First-principles data

[DFT-r2SCAN] ScZr₄TiSi₄ in P4/m: density of states within about 0.4 eV of the Fermi energy = 0.788 states/eV per atom
[DFT-r2SCAN] NbCoAl in I4mm, vanadium at the niobium position, sublattice concentration 1/9: density of states within about 0.4 eV of the Fermi energy = 0.618 states/eV per atom, spin polarization near the Fermi level = -14.62 %, total spin moment m_s of the cell = 12.49 μ_B, maximum local spin moment = 1.298 μ_B
[HISS] Ge14SbSe20 in R-3: density of states within about 0.4 eV of the Fermi energy = 0.357 states/eV per atom
[DFT (LDA)] Sr₂MgAu₄Ge₃ in C222, tin at the germanium position (4-fold site), sublattice concentration 1/9: density of states within about 0.4 eV of the Fermi energy = 0.417 states/eV per atom
[DFT-HSE06] BaPt4Si4 in I4/m, Sr substituting for Ba, 1 in 4: density of states within about 0.4 eV of the Fermi energy = 0.189 states/eV per atom
[DFT (LDA)] MgIrO₄ in P2₁/c, neutral antisite magnesium on the iridium sublattice, 24-atom simulation cell: density of states within about 0.4 eV of the Fermi energy = 0.642 states/eV per atom
[DFT-r2SCAN] TiCo5Al4 in P4/mmm, neutral Ti-on-Al antisite (next to 5 Al, 8 Co and 1 Ti), 40-atom cell (remark: doubtful: the cells may be in different spin or electronic states, so their differences needn't come from the stated change): density of states within about 0.4 eV of the Fermi energy = 0.369 states/eV per atom, total spin moment m_s of the cell = 5.528 μ_B, maximum local spin moment = 0.816 μ_B
[WC] VCuGa2 in P4/mmm, neutral Cu vacancy, 32-atom cell: density of states within about 0.4 eV of the Fermi energy = 0.445 states/eV per atom
[rev-vdW-DF2] BaAu₃Si in C2/m: density of states within about 0.4 eV of the Fermi energy = 0.409 states/eV per atom
[DFT-HSE06] iridium monoboride in P6₃/mmc, aluminum at the boron position, sublattice concentration 1/16: density of states within about 0.4 eV of the Fermi energy = 0.113 states/eV per atom
[DFT-PBEsol] Zr3Pd4 in R-3, Pt substituting for Pd (site 2 of 3), 1 in 16: density of states within about 0.4 eV of the Fermi energy = 0.784 states/eV per atom
[DFT-HSE06] Sc₄VRu₅ in P4/mmm, neutral ruthenium vacancy (site 1 of 3), 40-atom simulation cell: density of states within about 0.4 eV of the Fermi energy = 0.393 states/eV per atom
[HSE12] Mg₅Pt₂₀Zn₁₄Sn in I4/m (remark: doubtful): density of states within about 0.4 eV of the Fermi energy = 0.186 states/eV per atom
[HISS] Ba₂YZrO₆ in C2/m: density of states within about 0.4 eV of the Fermi energy = 0.663 states/eV per atom
[DFT-PBEsol] Nb₃Si₂ in P4/mbm, rhenium at the silicon position, sublattice concentration 1/12: density of states within about 0.4 eV of the Fermi energy = 0.549 states/eV per atom
[rev-vdW-DF2] Ru₃PtNi₃Ge₄ in P3m1: density of states within about 0.4 eV of the Fermi energy = 0.734 states/eV per atom
[HISS] ScPt₇ in Fm3̄m, nickel at the platinum position (next to 10 Pt and 2 Sc), sublattice concentration 1/28: density of states within about 0.4 eV of the Fermi energy = 0.661 states/eV per atom
[MS-PBEl] Mg₂ScPd₃ in P4/mmm: density of states within about 0.4 eV of the Fermi energy = 0.428 states/eV per atom
[r²SCAN+rVV10] Ti₂Pt₂NiCuAl₂ in P4̄m2, zinc at the copper position, sublattice concentration 1/4: density of states within about 0.4 eV of the Fermi energy = 0.544 states/eV per atom
[DFT-PBEsol] MnIrPt2 in P4/mmm, Ag substituting for Ir, 1 in 8: density of states within about 0.4 eV of the Fermi energy = 0.869 states/eV per atom, spin polarization near the Fermi level = 0.09 %, total spin moment m_s of the cell = 0.366 μ_B, maximum local spin moment = 3.514 μ_B
[DFT-r2SCAN] FeRu₄CoAl₆ in Amm2 (remark: not the ground state): density of states within about 0.4 eV of the Fermi energy = 0.448 states/eV per atom, spin polarization near the Fermi level = -24.18 %, maximum local spin moment = 2.497 μ_B, energy relative to the composition-weighted average of Fe₅CoAl₆ and Ru₅CoAl₆ in their Cmmm forms = -40.64 meV/atom
[HSEsol] TaRuCo in P6₃/mmc: density of states within about 0.4 eV of the Fermi energy = 0.387 states/eV per atom
[DFT-PBEsol] Ti₃Nb₃Ge₂Si in P31m, neutral titanium vacancy, 27-atom simulation cell: density of states within about 0.4 eV of the Fermi energy = 0.495 states/eV per atom
[DFT-PBEsol] Sr₃ZnN in Pm3̄m, neutral zinc vacancy, 35-atom simulation cell: density of states within about 0.4 eV of the Fermi energy = 0.740 states/eV per atom
[DFT-r2SCAN] Ca2MgPd4Sb3 in P-4m2, neutral Ca-on-Sb antisite (5-fold site), 30-atom cell: density of states within about 0.4 eV of the Fermi energy = 0.384 states/eV per atom
[r²SCAN+D3(BJ)] Y₇Pd₂Se₂ in Imm2, neutral palladium vacancy, 33-atom simulation cell: density of states within about 0.4 eV of the Fermi energy = 0.876 states/eV per atom
[r²SCAN+D3(BJ)-ATM+SOC] NbS in P-3m1: density of states within about 0.4 eV of the Fermi energy = 0.606 states/eV per atom
[rMS-RPBEl] Mg₅MnPt₆ in Immm: density of states within about 0.4 eV of the Fermi energy = 0.243 states/eV per atom, spin polarization near the Fermi level = -2.08 %, maximum local spin moment = 4.037 μ_B
[DFT-r2SCAN] RhPt₂Cu₈ in C2/m: density of states within about 0.4 eV of the Fermi energy = 0.505 states/eV per atom
[DFT-PBEsol] Zr2NbCN2 in I4/mmm: density of states within about 0.4 eV of the Fermi energy = 0.316 states/eV per atom
[r²SCAN+SOC] BaPdCu₅P₂ in P4/mmm, neutral phosphorus vacancy, 36-atom simulation cell: density of states within about 0.4 eV of the Fermi energy = 0.317 states/eV per atom
[MGGAC] Cd6SSe5 in Cmmm (remark: doubtful: the average over energy may be far from the value at the Fermi level itself, and can even change the other way): density of states within about 0.4 eV of the Fermi energy = 0.034 states/eV per atom